Simulation summary

Mo(110) (clean), band of the symmetric Mo-O stretch of OH bonded to three Mo (one mode per cell) at the reacting site after the step H2O → OH* + H* (H2O dissociates at a bond to H), 1.1 nm² per periodic cell | rev-vdW-DF2 (remark: such values missed their lab check in r2SCAN+rVV10; the product may have lower forms) | harmonic wavenumber: 441 cm-1
RuAl [Pm-3m], Si migration by the vacancy mechanism, starting from Si on Ru's site and a vacancy of Ru, whose lowest pair has Si moved to Al's site | optB86b-vdW on r²SCAN geometries (remark: not checked against measurements; activation energies built on it missed their lab check) | migration barrier (in all three dimensions): 2.03 eV | top of the highest hop in which the guest moves (above the lowest guest-vacancy pair): 1.95 eV
interstitial hydrogen near the interface between HfSiO₄ and Si(001), 0.2 Å into the amorphous HfSiO4 from interface 2, the lower (001) face of Si against HfSiO4, bonded to 2 Si at charge +1, bonded to 1 Si at charge -1 | HSE (remark: one site in one model) | net spin moment (charge state -1): 0.00 μB | length of the H atom's shortest bond, to Si (charge state -1): 1.480 Å | intrinsic atomic orbital (IAO) charge of the H atom (charge state -1): -0.13 e
an extra Co atom in amorphous MgAl2O4, charge +1, Fermi level at mid-gap, mean over cells' lowest sites | r²SCAN (remark: not checked against measurements; a learned potential made the glass) | solution energy (against bulk Co): 1.76 eV | solution energy (against a free Co atom): -2.86 eV